ωB97M-V/SMD//B3LYP-D4 with 12 explicit outer waters and a learned potential's vibrations predicts that the aqueous conversion of [WO2(C2H3O2)(OH)(H2O)2] (octahedral, singlet, ligand bound by 1 carboxyl O) to [WO2(C2H4O2)(OH)2(H2O)] (octahedral, singlet, ligand bound by 1 carboxyl O, protonated at carboxyl O) (balanced by liquid water; ligand, in any protonation state: acetate) (remark: not checked against measurements; unsure by about 10 kJ/mol) has a standard Gibbs free energy change at 25 °C of 12.0 kJ/mol. r2SCAN+rVV10 predicts that a surface Ni atom (bonded to 9 Ni, and to O and C of the adsorbate; 0.1 Å above the adsorbate-free surface's top heavy atom) beside the adsorbed product of the step CoCp(CO)2 → Co(C5H5)(CO)* + CO* on bare (111)-oriented nickel surface (1.20 nm⁻² coverage) (remark: the product may have lower forms) has a shortest Ni–Ni bond length of 2.42 Å, a longest Ni–Ni bond length of 2.52 Å, a Ni(surface)-O(adsorbate) bond distance of 2.03 Å and a Ni(surface)-C(adsorbate) bond distance of 2.17 Å. HSE06-D3(BJ)//r2SCAN+rVV10 gives the reaction CuCl2(NH3)* + NH3(g) → CuCl2(NH3)2* at a top Cu atom (originally bonded to 3 O) on CuO (111) surface, no adsorbates (1.39 nm² surface cell) (remark: not checked against measurements; a state may be metastable; an electron also moves, which the equation doesn't show; another spin state is close in energy; r2SCAN+rVV10 distorts this crystal's cell) a reaction energy of the ligand's uptake of -0.81 eV. PBEsol on HSE06 geometries predicts that La on Hf's site next to N on O's site in monoclinic HfO2 in P21/c (charge -1, spin 1/2, on the O site with 4 Hf at a mean 2.20 Å, about C1 symmetry, nucleus: Hf with 6 O at 2.04 to 2.32 Å and 1 N at 2.17 Å, 2.17 Å from the atom with the most spin) (remark: this charge is never the stable one) has a ∫(ρ↑ − ρ↓) dV over the atom's Voronoi cell of -0.002 electrons. DD-r2SCAN predicts that S on O's site next to Sn on Si's site in alpha-quartz SiO2 in P3221 (net spin 1 μB at charge +1 and 0 μB at charge 0) (remark: such values missed their lab check) has a luminescence band width at 0 K for capture of an electron by the defect with charge +1 of 0.57 eV and a photoluminescence linewidth at 0 K for recombination of a valence-band hole with the defect in charge state 0 of 0.55 eV. r2SCAN predicts that MoSi2 in I4/mmm has an average Bader charge of Mo of 0.13 e and an average Bader charge of Si of -0.07 e. r2SCAN gives Co at the coincidence interface of Ir(111) with β-Si3N4(0001) (substituting on the most compressed Ir site, one solute atom per 1.60 nm², matched at 25:3 surface cells, rotated by 30°, Si3N4 strained by 3.2% and 3.2%) (remark: not checked against measurements; an idealized interface, with no sites tried inside the Si3N4) an E_seg vs. substitutional solute in bulk Ir (E_seg < 0: segregation favored) of -0.15 eV. r2SCAN predicts that N_O point defect close to the interface of amorphous Al2O3 on amorphous InGa3Zn2O8 (6.3 Å into the a-InGa3Zn2O8 from interface 1) (remark: one site in one model; one charge is only metastable; includes a wider rearrangement of the stack; an unsure charge correction; its depth differs with its charge; the same calculation in HSE06 missed its lab check) has a trap energy ET − EV for the +3/+2 transition, with respect to the a-InGa3Zn2O8 valence band of 3.32 eV. r2SCAN predicts that a Ga atom (bonded to 5 O; to 4 O without the defect; 3.29 Å from the defect) at an O vacancy (charge +2; the missing O was bonded to 2 Ga and 1 Zn; nearest metals Ga at 1.9 Å, Ga at 2.0 Å, Zn at 2.0 Å, Zn at 3.2 Å and Ga at 3.3 Å) in amorphous Ga-Zn oxide (Ga:Zn = 2:1) (remark: not checked against measurements; a learned potential made the glass; includes a lasting rearrangement of the glass; without the cell's charged background, about 0.2 eV higher per unit of positive charge; with the core hole its sign may differ) has an initial-state Ga 1s binding energy relative to the average for gallium in the defect-free film of 0.16 eV and an initial-state contribution to the Ga 1s binding energy shift, referenced to the same atom with no defect present of -0.20 eV. HSE06 predicts that a cobalt-on-aluminum substitution (Co_{Al}) in 2H-AlN (charge -2, spin 1, about C1 symmetry, nucleus: Al with 4 N at 1.81 to 1.92 Å, 3.02 Å from the atom with the most spin) (remark: the isotropic part lacks core polarization) has a smallest-magnitude principal component of A(²⁷Al) of 3.05 MHz, a principal ²⁷Al hyperfine coupling of second-largest magnitude of 3.56 MHz and a largest-magnitude principal component of A(²⁷Al) of 5.42 MHz. HSE06 on r2SCAN+rVV10 geometries predicts that Ca-doped rocksalt AlN with 6.25% cation substitution and charge-compensating vacancies on 2.08% of the nitrogen sites (σ = 0, single SQS configuration, Al45Ca3N47) (remark: this method missed its lab check) has a theoretical energy band gap (counting any defect levels) of 2.31 eV. rev-vdW-DF2 predicts that an ordered monolayer of the thiol C11H24S (R-SH → RS* + ½ H2, R = undecyl) on bare (111)-oriented aluminum surface (packing density 4.84 molecules/nm², 1 per supercell) (remark: this kind of calculation missed its lab check; such tilts were far too large) has a polar angle of the tail axis measured from the substrate normal of 34 deg.